cubic AlN4Sc3 [No. 221] (uniaxial strain ∥ [001]: -0.75%) was studied in r2SCAN meta-GGA, where its energy relative to the unstrained structure equals 0.783 meV atom⁻¹ and its σ (uniaxial, tension positive) equals -2.817 GPa. Within PET-OMat-S (machine-learned potential), cubic Ba2IrO6Zn [No. 225] ((001) in-plane biaxial strain of +2%) (remark: not the ground state) is found to have an energy relative to the unstrained structure of 4.803 meV atom⁻¹ and an average in-plane stress (tensile positive) of 2.616 GPa. Within DFT (PBEsol), hexagonal Se2TlY [No. 194] ((0001) in-plane biaxial strain of +2%) is found to have an energy relative to the unstrained structure of 5.210 meV atom⁻¹ and an average in-plane stress (tensile positive) of 1.469 GPa. trigonal CdHgMg2Te4 [No. 156] ((0001) in-plane biaxial strain of +1%) was studied in DFT (PBEsol), where its energy relative to the unstrained structure equals 1.402 meV atom⁻¹ and its average in-plane stress (tensile positive) equals 0.659 GPa. Within DFT (PBEsol), M'-O4TaY ((010) in-plane biaxial strain of -1.5%, no out-of-plane cell relaxation) is found to have an energy relative to the unstrained structure of 7.737 meV atom⁻¹ and an average in-plane stress (tensile positive) of -7.068 GPa. Within rigid-ion Morse (force field), LiNbO3-type O3SnZn (+4.5% [1-100] uniaxial strain, lateral dimensions fixed) is found to have an energy relative to the unstrained structure of 19.76 meV atom⁻¹ and a σ (uniaxial, tension positive) of 12.15 GPa. Within r²SCAN+rVV10, trigonal Br6ScSnTl [No. 149] (uniaxial strain ∥ [1-100]: +0.75%) is found to have an energy relative to the unstrained structure of 0.042 meV atom⁻¹ and a σ (uniaxial, tension positive) of 0.053 GPa. Within HSE06 hybrid DFT, cubic Cu3PSe4 [No. 215] ((001) in-plane biaxial strain of +0.5%) is found to have an energy relative to the unstrained structure of 0.237 meV atom⁻¹ and an average in-plane stress (tensile positive) of 0.360 GPa. trigonal OTi6 [No. 162] (uniaxial strain ∥ [11-20]: -1%) was studied in GFN1-xTB (tight binding), where its energy relative to the unstrained structure equals 0.608 meV atom⁻¹ and its σ (uniaxial, tension positive) equals -1.638 GPa. Within MACE-MPA-0 (machine-learned potential), orthorhombic BaSi2 ((010) in-plane biaxial strain of -1.6%) is found to have an energy relative to the unstrained structure of 3.248 meV atom⁻¹ and an average in-plane stress (tensile positive) of -1.148 GPa. orthorhombic Hg2SeTe2Zn [No. 44] (uniaxial strain ∥ [100]: -2.4%) was studied in SOGGA11, where its energy relative to the unstrained structure equals 3.008 meV atom⁻¹ and its σ (uniaxial, tension positive) equals -1.123 GPa. cubic AsRuTa [No. 216] ((111) in-plane biaxial strain of -1.5%) was studied in SCAN, where its energy relative to the unstrained structure equals 7.189 meV atom⁻¹ and its average in-plane stress (tensile positive) equals -5.195 GPa. cubic FeSi [No. 221] ((001) in-plane biaxial strain of +1%) was studied in PET-MAD-S 1.6 (machine-learned potential), where its energy relative to the unstrained structure equals 2.947 meV atom⁻¹ and its average in-plane stress (tensile positive) equals 4.484 GPa. RbMoSeO6 [P312] (+3% uniaxial strain along [11-20], other dimensions held) was studied in PET-OMat-S (machine-learned potential), where its energy relative to the unstrained structure equals 7.522 meV atom⁻¹ and its σ (uniaxial, tension positive) equals 2.301 GPa. Within vdW-DF3-opt2, orthorhombic CSi [No. 24] ((001) in-plane biaxial strain of +1%, no out-of-plane cell relaxation) is found to have an energy relative to the unstrained structure of 2.575 meV atom⁻¹ and an average in-plane stress (tensile positive) of 3.858 GPa. Within vdW-DF-C09, half-Heusler PdSbSc [No. 216] ((001) in-plane biaxial strain of +0.5%) is found to have an energy relative to the unstrained structure of 0.495 meV atom⁻¹ and an average in-plane stress (tensile positive) of 0.756 GPa. rhombohedral Al2B3N5 [No. 160] ((0001) in-plane biaxial strain of -2.25%) was studied in r2SCAN meta-GGA, where its energy relative to the unstrained structure equals 17.31 meV atom⁻¹ and its average in-plane stress (tensile positive) equals -16.80 GPa. Within r²SCAN+rVV10, rhombohedral Bi2GeTe4 [No. 166] (uniaxial strain ∥ [1-100]: -3.6%) is found to have an energy relative to the unstrained structure of 8.028 meV atom⁻¹ and a σ (uniaxial, tension positive) of -2.160 GPa. Within HSE06 hybrid DFT, In4Al2NSbAs4 [Pm] (+0.5% uniaxial strain along [100]) is found to have an energy relative to the unstrained structure of 0.176 meV atom⁻¹ and a σ (uniaxial, tension positive) of 0.434 GPa. rhombohedral AsIn6NP4 [No. 146] ((0001) in-plane biaxial strain of +2%) was studied in DFT (PBEsol), where its energy relative to the unstrained structure equals 8.144 meV atom⁻¹ and its average in-plane stress (tensile positive) equals 2.656 GPa. trigonal Cd3SeTe5Zn3 [No. 156] (uniaxial strain ∥ [0001]: +1%) was studied in PET-MAD-S 1.6+D3(BJ) (machine-learned potential), where its energy relative to the unstrained structure equals 0.666 meV atom⁻¹ and its σ (uniaxial, tension positive) equals 0.721 GPa. Within DFT (PBEsol), Mg2CdHgSe4 [Pm] (+1% biaxial strain in the (100) plane) is found to have an energy relative to the unstrained structure of 0.995 meV atom⁻¹ and an average in-plane stress (tensile positive) of 0.565 GPa. Within r2SCAN meta-GGA, antifluorite CMg2 ((110) in-plane biaxial strain of +0.75%) is found to have an energy relative to the unstrained structure of 1.073 meV atom⁻¹ and an average in-plane stress (tensile positive) of 1.699 GPa. rhombohedral Ba2BiO6Sb ((0001) in-plane biaxial strain of +2%, no out-of-plane cell relaxation) was studied in PBEsol+D3(BJ), where its energy relative to the unstrained structure equals 11.67 meV atom⁻¹ and its average in-plane stress (tensile positive) equals 5.686 GPa.